{"formula": "RaMn(AsO4)2", "sg": "C2/m", "xc": "r²SCAN+U", "nearest-neighbour bond length d(As–O) [angstrom]": 1.66, "nearest-neighbour bond length d(Mn–O) [angstrom]": 1.86, "nearest-neighbour bond length d(Ra–O) [angstrom]": 2.84}
{"formula": "C4H5FO2", "sg": "P21/c", "xc": "r²SCAN+rVV10", "nearest-neighbour bond length d(H–O) [angstrom]": 0.99, "nearest-neighbour bond length d(C–H) [angstrom]": 1.08, "nearest-neighbour bond length d(C–O) [angstrom]": 1.21, "nearest-neighbour bond length d(C–F) [angstrom]": 1.37}
{"formula": "Cu8Zn3", "sg": "C2/m", "xc": "r²SCAN", "minimum Cu–Cu interatomic distance [angstrom]": 2.55, "nearest-neighbour bond length d(Cu–Zn) [angstrom]": 2.55}
{"formula": "HoCo3Ga2", "sg": "P6/mmm", "xc": "r²SCAN", "minimum Co–Co interatomic distance [angstrom]": 2.39, "nearest-neighbour bond length d(Co–Ga) [angstrom]": 2.45, "nearest-neighbour bond length d(Ho–Co) [angstrom]": 2.80}
{"formula": "MgV2O4", "sg": "P-1", "xc": "r²SCAN+U", "nearest-neighbour bond length d(V–O) [angstrom]": 1.94, "nearest-neighbour bond length d(Mg–O) [angstrom]": 2.04}
{"formula": "Ag12Te6Se", "sg": "R-3", "xc": "r²SCAN", "nearest-neighbour bond length d(Ag–Se) [angstrom]": 2.68, "nearest-neighbour bond length d(Ag–Te) [angstrom]": 2.84}
{"formula": "Ac(BH4)3", "sg": "Fm-3c", "xc": "r²SCAN", "nearest-neighbour bond length d(B–H) [angstrom]": 1.22, "nearest-neighbour bond length d(Ac–H) [angstrom]": 2.56}
{"formula": "Pt2GaSi", "sg": "Pmmn", "xc": "r²SCAN", "nearest-neighbour bond length d(Pt–Si) [angstrom]": 2.47, "nearest-neighbour bond length d(Pt–Ga) [angstrom]": 2.63}
{"formula": "BaAuScS3", "sg": "P2_1/m", "xc": "r²SCAN", "nearest-neighbour bond length d(Au–S) [angstrom]": 2.50, "nearest-neighbour bond length d(Sc–S) [angstrom]": 2.56, "nearest-neighbour bond length d(Ba–S) [angstrom]": 3.12}
{"formula": "CsTlMoBr6", "sg": "P-31c", "xc": "r²SCAN+U+rVV10", "nearest-neighbour bond length d(Mo–Br) [angstrom]": 2.61, "nearest-neighbour bond length d(Tl–Br) [angstrom]": 2.98, "nearest-neighbour bond length d(Cs–Br) [angstrom]": 3.55}
{"formula": "Sc5Fe2Au", "sg": "I4/mcm", "xc": "r²SCAN", "minimum Fe–Fe interatomic distance [angstrom]": 2.24, "nearest-neighbour bond length d(Sc–Fe) [angstrom]": 2.76, "nearest-neighbour bond length d(Sc–Au) [angstrom]": 2.92}
{"formula": "Bi3ScMo2O12", "sg": "C2/c", "xc": "r²SCAN", "nearest-neighbour bond length d(Mo–O) [angstrom]": 1.74, "nearest-neighbour bond length d(Sc–O) [angstrom]": 2.09, "nearest-neighbour bond length d(Bi–O) [angstrom]": 2.16}
{"formula": "C13H16FN5O2S2", "sg": "P-1", "xc": "r²SCAN+rVV10", "nearest-neighbour bond length d(H–N) [angstrom]": 1.01, "nearest-neighbour bond length d(C–H) [angstrom]": 1.08, "minimum N–N interatomic distance [angstrom]": 1.27, "nearest-neighbour bond length d(C–N) [angstrom]": 1.32, "nearest-neighbour bond length d(C–F) [angstrom]": 1.35, "minimum C–C interatomic distance [angstrom]": 1.38}
{"formula": "Ba2In2O5", "sg": "C2/m", "xc": "r²SCAN", "nearest-neighbour bond length d(In–O) [angstrom]": 2.04, "nearest-neighbour bond length d(Ba–O) [angstrom]": 2.59}
{"formula": "FrRb3H4", "sg": "I4/mmm", "xc": "r²SCAN+rVV10", "nearest-neighbour bond length d(Rb–H) [angstrom]": 2.88, "nearest-neighbour bond length d(Fr–H) [angstrom]": 3.05}
{"formula": "SrPb2CrCl8", "sg": "P2/m", "xc": "r²SCAN+U+rVV10", "nearest-neighbour bond length d(Cr–Cl) [angstrom]": 2.44, "nearest-neighbour bond length d(Pb–Cl) [angstrom]": 2.81, "nearest-neighbour bond length d(Sr–Cl) [angstrom]": 2.85}
{"formula": "Dy2GeI2", "sg": "P-3m1", "xc": "r²SCAN+rVV10", "nearest-neighbour bond length d(Dy–Ge) [angstrom]": 2.88, "nearest-neighbour bond length d(Dy–I) [angstrom]": 3.14}
{"formula": "Na2YbNb2O7", "sg": "Imm2", "xc": "r²SCAN", "nearest-neighbour bond length d(Nb–O) [angstrom]": 1.87, "nearest-neighbour bond length d(Na–O) [angstrom]": 2.20, "nearest-neighbour bond length d(Yb–O) [angstrom]": 2.42}
{"formula": "NaYbNiWO6", "sg": "P2_1", "xc": "r²SCAN+U", "nearest-neighbour bond length d(W–O) [angstrom]": 1.82, "nearest-neighbour bond length d(Ni–O) [angstrom]": 2.05, "nearest-neighbour bond length d(Yb–O) [angstrom]": 2.20, "nearest-neighbour bond length d(Na–O) [angstrom]": 2.28}
{"formula": "Fe2PdAl3", "sg": "P4/mmm", "xc": "r²SCAN", "nearest-neighbour bond length d(Fe–Al) [angstrom]": 2.51, "nearest-neighbour bond length d(Pd–Al) [angstrom]": 2.65}
{"formula": "Mn3P2", "sg": "C2/m", "xc": "r²SCAN", "nearest-neighbour bond length d(Mn–P) [angstrom]": 2.27}
{"formula": "Sr2Pt3Zn4Ga", "sg": "P-4m2", "xc": "r²SCAN", "nearest-neighbour bond length d(Pt–Zn) [angstrom]": 2.54, "nearest-neighbour bond length d(Zn–Ga) [angstrom]": 2.58, "nearest-neighbour bond length d(Sr–Pt) [angstrom]": 3.25}
{"formula": "C15H18ClNO2", "sg": "P-1", "xc": "r²SCAN+rVV10", "nearest-neighbour bond length d(H–N) [angstrom]": 1.02, "nearest-neighbour bond length d(C–H) [angstrom]": 1.08, "nearest-neighbour bond length d(C–O) [angstrom]": 1.22, "nearest-neighbour bond length d(C–N) [angstrom]": 1.37, "minimum C–C interatomic distance [angstrom]": 1.38, "nearest-neighbour bond length d(C–Cl) [angstrom]": 1.74}
{"formula": "CaAgAu2", "sg": "P4/mmm", "xc": "r²SCAN", "minimum Au–Au interatomic distance [angstrom]": 2.86, "nearest-neighbour bond length d(Ag–Au) [angstrom]": 2.91, "nearest-neighbour bond length d(Ca–Au) [angstrom]": 3.07}
{"formula": "Sr2La4Mg2RuO12", "sg": "P4/nmm", "xc": "r²SCAN", "nearest-neighbour bond length d(Mg–O) [angstrom]": 1.94, "nearest-neighbour bond length d(Ru–O) [angstrom]": 1.94, "nearest-neighbour bond length d(La–O) [angstrom]": 2.33, "nearest-neighbour bond length d(Sr–O) [angstrom]": 2.34}
{"formula": "CrVO3", "sg": "P1", "xc": "r²SCAN+U", "nearest-neighbour bond length d(V–O) [angstrom]": 1.95, "nearest-neighbour bond length d(Cr–O) [angstrom]": 1.96}
{"formula": "Sr5Mg2Sb5F", "sg": "Cmcm", "xc": "r²SCAN+rVV10", "nearest-neighbour bond length d(Sr–F) [angstrom]": 2.49, "minimum Sb–Sb interatomic distance [angstrom]": 2.82, "nearest-neighbour bond length d(Mg–Sb) [angstrom]": 2.83, "nearest-neighbour bond length d(Sr–Sb) [angstrom]": 3.31}
{"formula": "Ag2CoF6", "sg": "P2_1/c", "xc": "r²SCAN+U", "nearest-neighbour bond length d(Co–F) [angstrom]": 1.83, "nearest-neighbour bond length d(Ag–F) [angstrom]": 2.22}
{"formula": "Cs2GaH5", "sg": "I4mm", "xc": "r²SCAN", "nearest-neighbour bond length d(Ga–H) [angstrom]": 1.61, "nearest-neighbour bond length d(Cs–H) [angstrom]": 3.04}
{"formula": "CaMg14CrO16", "sg": "Pmmm", "xc": "r²SCAN+U", "nearest-neighbour bond length d(Mg–O) [angstrom]": 2.01, "nearest-neighbour bond length d(Cr–O) [angstrom]": 2.08, "nearest-neighbour bond length d(Ca–O) [angstrom]": 2.14}
{"formula": "KLiHg2Cl6", "sg": "R-3", "xc": "r²SCAN+rVV10", "nearest-neighbour bond length d(Li–Cl) [angstrom]": 2.58, "nearest-neighbour bond length d(Hg–Cl) [angstrom]": 2.62, "nearest-neighbour bond length d(K–Cl) [angstrom]": 3.12}
{"formula": "Hf3MoAl8", "sg": "R3m", "xc": "r²SCAN", "minimum Al–Al interatomic distance [angstrom]": 2.58, "nearest-neighbour bond length d(Hf–Al) [angstrom]": 2.99, "nearest-neighbour bond length d(Mo–Al) [angstrom]": 3.02}